Calculated properties

Formula	Space group	Case	Functional	Result
nevskite (BiSe)	P-3m1	V substituting for Bi (site 1 of 3), 1 in 18	r2SCAN+D3(BJ)	substitution energy -0.68 eV
monoclinic Fe₂Co₃Pt₄	C2/m	-	PBEsol	lattice constant a 8.263 Å; lattice constant b 3.749 Å; lattice constant c 7.863 Å; density 15.29 g/cm³; mean distance to the nearest neighbour 2.570 Å; β of the conventional cell 107.5 °